Calculated properties

1. tetragonal La<sub>3</sub>In<sub>4</sub>Si (space group I4/mcm): DFT (r2SCAN) intraband plasma frequency 2.20 eV, rms band velocity at the Fermi level 2.72 ×10⁵ m/s, ρλ 31.5 ×10⁻¹⁶ Ω m², minimum unscreened plasma frequency 2.19 eV, largest intraband plasma frequency 2.21 eV, ρλ product along the best axis 31.4 ×10⁻¹⁶ Ω m²
2. monoclinic Ba<sub>3</sub>Ni<sub>2</sub>P<sub>4</sub> (space group C2/m): DFT (r2SCAN) intraband plasma frequency 3.21 eV, rms band velocity at the Fermi level 4.76 ×10⁵ m/s, ρλ 23.4 ×10⁻¹⁶ Ω m², minimum unscreened plasma frequency 1.29 eV, largest intraband plasma frequency 4.22 eV, ρλ product along the best axis 13.6 ×10⁻¹⁶ Ω m²